{"compound": "rutile VO2", "method": "PBEsol+SOC", "remark": "doubtful: it includes the strain energy of another functional's geometry", "E − E_fluorite [meV/atom]": -299.6}
{"compound": "Ta4Rh4As3P", "space_group": "Pm, #6", "method": "HISS", "calculated bandgap energy [eV]": 0.00}
{"compound": "Rh5Co", "space_group": "P4/mmm", "method": "rMS-RPBEl", "remark": "doubtful: it includes the strain energy of another functional's geometry", "formation energy [eV per atom]": 0.03}
{"compound": "Fe3MnNi8", "space_group": "C2/m, #12", "method": "MACE-MPA-0 (machine-learned potential)", "remark": "without LO-TO splitting", "ω_max(Γ) [cm^-1]": 283}
{"compound": "AgGa2S3Br", "space_group": "Cm, #8", "method": "LDA", "CBM effective mass [m_e]": 0.21}
{"compound": "Ir3Pd", "space_group": "Pmmn, #59", "method": "HSEsol", "density of states N(E) averaged over approximately EF ± 0.2 eV [states/eV per atom]": 1.005}
{"compound": "InGeP", "space_group": "P6_3mc, #186", "method": "r²SCAN", "crystallographic density Dx [g/cc]": 5.515, "average nearest-neighbour interatomic distance [Å]": 2.620, "lattice parameter a [Å]": 3.679}
{"compound": "BaSrMnO4", "space_group": "I4mm", "method": "PBEsol", "incompressibility [GPa]": 121}
{"compound": "La2Cr3Si", "space_group": "P6_3/mmc, #194", "method": "rev-vdW-DF2", "remark": "doubtful: it includes the strain energy of another functional's geometry", "formation energy [eV per atom]": 0.19}
{"compound": "In2Si7", "space_group": "P-31m, #162", "method": "HSE06", "density of states N(E) averaged over approximately EF ± 0.2 eV [states/eV per atom]": 0.309}
{"compound": "Zr2MoAg", "space_group": "P4/mmm", "method": "MACE-MPA-0 (machine-learned potential)", "elastic stiffness c44 [GPa]": 31.85, "Hill-averaged Poisson ratio": 0.366, "vL (polycrystal) [km/s]": 4.511, "aggregate shear-wave velocity VS [km/s]": 2.075, "Debye temperature from elastic wave velocities [K]": 258.6}
{"compound": "GaLuO3", "space_group": "P2/m, #10", "method": "AM05", "remark": "doubtful: it includes the strain energy of another functional's geometry", "formation energy [eV per atom]": -2.35}
{"compound": "NbPt4Se8Te2", "space_group": "P3m1", "method": "r2SCAN+D3(BJ)", "remark": "without LO-TO splitting", "ω_max(Γ) [cm^-1]": 260}
{"compound": "MgLa2CrO6", "space_group": "R-3, #148", "system": "(0001) plane strained biaxially by +1.6%", "method": "PBEsol", "V/N [Å³/atom]": 11.8}
{"compound": "BaCuMnS3", "space_group": "P2_1/m, #11", "method": "SevenNet-0 (machine-learned potential)", "V/N [Å³/atom]": 21.5}
{"compound": "AgCuFe2O4", "space_group": "P-6m2", "method": "SevenNet-l3i5 (machine-learned potential)", "minimum optical phonon frequency ω_min at the Γ point (imaginary modes negative) [cm^-1]": 46.78}
{"compound": "Na2O", "space_group": "Pnma, #62", "method": "HSE06+BSE", "median optical excitation energy [eV]": 5.436}
{"compound": "Sr2MgTe3", "space_group": "P-3m1, #164", "method": "HSE06", "incompressibility [GPa]": 39}
{"compound": "Ba3In2O6", "space_group": "I4/mmm, #139", "method": "PBEsol", "median optical excitation energy [eV]": 7.093}
{"compound": "Sn2Zn2SeTe3", "space_group": "R-3m", "method": "PBEsol", "formation energy [eV per atom]": -0.24}
{"compound": "Cs2NaNF6", "space_group": "Fm-3m, #225", "system": "under 9 GPa", "method": "r²SCAN", "V/N [Å³/atom]": 13.6}
{"compound": "V4WIr5", "space_group": "P4/mmm, #123", "method": "TM", "remark": "doubtful: it includes the strain energy of another functional's geometry", "formation energy [eV per atom]": -0.45}
{"compound": "Sr3Ca5Ni2S12", "space_group": "R32, #155", "system": "(11-20) plane strained biaxially by -1.6%", "method": "HSE06", "calculated bandgap energy [eV]": 0.98}
{"compound": "C10H6Ga2F4N4", "space_group": "C2/m, #12", "system": "[001] axis strained uniaxially by +3%", "method": "HSE06+D3(BJ)", "calculated bandgap energy [eV]": 4.95}
{"compound": "Ag2LiSbS4", "space_group": "I-42m, #121", "method": "HSE06", "calculated minimum direct energy gap [eV]": 1.763, "direction-averaged hole mass mh (harmonic mean) [m_e]": 0.561}
{"compound": "NaMnPO5", "space_group": "P-1, #2", "method": "TASK", "net magnetization [μB per atom]": 0.00}
{"compound": "Hf2Ti2N", "space_group": "Cmmm, #65", "method": "r²SCAN", "lattice parameter a [Å]": 6.988, "lattice constant b [Å]": 7.451, "c lattice constant [Å]": 3.182, "crystallographic density Dx [g/cc]": 9.355, "average nearest-neighbour interatomic distance [Å]": 2.143}
{"compound": "Ba2PdO3", "space_group": "Immm, #71", "system": "lattice parameters set to Sr2PdO3 values", "method": "PBEsol", "density of states N(E) averaged over approximately EF ± 0.2 eV [states/eV per atom]": 0.135}
{"compound": "Pt2NiRu3", "space_group": "R3m, #160", "system": "lattice parameters set to Pt2NiAl3 values", "method": "r²SCAN", "average nearest-neighbour interatomic distance [Å]": 2.448, "mean distance between the Ru site and its first-shell neighbors [Å]": 2.739}
{"compound": "FeNb2O6", "space_group": "P4_2/mnm, #136", "method": "evGW0@r2SCAN", "remark": "doubtful", "calculated bandgap energy [eV]": 0.58, "observed": "FeNb2O6 (columbite, Pbcn): band gap 2.08 eV (Fe2+ to Nb5+ charge transfer)"}
{"compound": "HfZr5N5", "space_group": "C2/m, #12", "method": "r²SCAN", "lattice parameter a [Å]": 10.25, "lattice constant b [Å]": 4.586, "c lattice constant [Å]": 6.454, "crystallographic density Dx [g/cc]": 8.137, "average nearest-neighbour interatomic distance [Å]": 2.246, "cell angle beta (conventional cell) [°]": 108.6}
{"compound": "SrCaMg2Ag4", "space_group": "Pmm2", "system": "-1.2% biaxial strain in the (010) plane", "method": "r²SCAN", "lattice parameter a [Å]": 4.696, "lattice constant b [Å]": 7.217, "c lattice constant [Å]": 5.703, "crystallographic density Dx [g/cc]": 5.222, "average nearest-neighbour interatomic distance [Å]": 2.893, "shortest Ca–X distance (X in the first shell) [Å]": 3.128}